Simulation summary

rock-salt lanthanum antimonide (ε_biax = -3% in the (001) plane, all other strains zero) was studied in PBEsol, where its mean distance to the nearest neighbour equals 3.130 Å, its shortest distance from La to its first shell of neighbours equals 3.130 Å and its longest distance from La to its first shell of neighbours equals 3.226 Å.

CuAu-ordered GaP0.5As0.5 (P-4m2) (ε_biax = +2.25% in the (001) plane, all other strains zero) was studied in PBEsol, where its mean distance to the nearest neighbour equals 2.424 Å, its shortest distance from Ga to its first shell of neighbours equals 2.410 Å and its longest distance from Ga to its first shell of neighbours equals 2.467 Å.

Within PBEsol, zinc-blende boron phosphide (F-43m) (ε = +2% along [111], all other strain components zero) is found to have a mean distance to the nearest neighbour of 1.965 Å, a shortest distance from P to its first shell of neighbours of 1.965 Å and a longest distance from P to its first shell of neighbours of 1.988 Å.

the hafnium ruthenium titanium nitride HfRuTi2N4 (P4mm) (cell parameters taken from HfZrTi2N4) was studied in r2SCAN, where its mean distance to the nearest neighbour equals 2.112 Å and its mean distance from the Ru site to its 6 nearest neighbours equals 2.217 Å.

Within r2SCAN, the tantalum titanium niobium nitride TaTiNbN3 (I4mm) (cell parameters taken from HfTiNbN3) is found to have a mean distance to the nearest neighbour of 2.174 Å and a mean distance from the Ta site to its 6 nearest neighbours of 2.208 Å.

Within PBEsol, SbIn (Pm-3m) (cell parameters taken from RhIn) is found to have a mean distance to the nearest neighbour of 2.762 Å and a mean distance from the Sb site to its 8 nearest neighbours of 2.762 Å.

Within PBEsol, NbB2 (P6/mmm) (on the lattice of MoB2) is found to have a mean distance to the nearest neighbour of 1.959 Å and a mean distance from the Nb site to its 12 nearest neighbours of 2.391 Å.

wurtzite magnesium selenide (ε_biax = +2% in the (0001) plane, all other strains zero) was studied in PBEsol, where its mean distance to the nearest neighbour equals 2.603 Å, its shortest distance from Se to its first shell of neighbours equals 2.603 Å and its longest distance from Se to its first shell of neighbours equals 2.607 Å.

Within PBEsol, copper (ε_biax = +1.6% in the (001) plane, all other strains zero) is found to have a mean distance to the nearest neighbour of 2.540 Å, a shortest distance from Cu to its first shell of neighbours of 2.540 Å and a longest distance from Cu to its first shell of neighbours of 2.560 Å.

Within PBEsol, the zirconium hafnium carbide Zr2HfC3 (I4/mmm) (cell parameters taken from Zr2TaC3) is found to have a mean distance to the nearest neighbour of 2.281 Å and a mean distance from the Hf site to its 6 nearest neighbours of 2.290 Å.

lead sulphide (Fm-3m) (cell parameters taken from PbSe) was studied in PBEsol, where its mean distance to the nearest neighbour equals 3.049 Å and its mean distance from the S site to its 6 nearest neighbours equals 3.049 Å.

Within PBEsol, MgAg2Cd (Fm-3m) (on the lattice of MgAg2Zn) is found to have a mean distance to the nearest neighbour of 2.761 Å and a mean distance from the Cd site to its 8 nearest neighbours of 2.761 Å.